Calculated properties

(NF4)(BF4) [P-43m, cubic] by BSE on r2SCAN => linear dichroism of the N K edge 0.00 Mb, depth of the N K edge's first peak under the conduction band by the Bethe-Salpeter equation 8.1 eV
NF3·3HF [P1, triclinic] by BSE on r2SCAN => linear dichroism of the N K edge 17.40 Mb, depth of the N K edge's first peak under the conduction band by the Bethe-Salpeter equation 9.2 eV
NF3·HF [Cm, monoclinic] by BSE on r2SCAN => linear dichroism of the N K edge 26.63 Mb, depth of the N K edge's first peak under the conduction band by the Bethe-Salpeter equation 9.0 eV
NOF [Pnma, orthorhombic] by BSE on r2SCAN => linear dichroism of the N K edge 25.55 Mb, depth of the N K edge's first peak under the conduction band by the Bethe-Salpeter equation 6.9 eV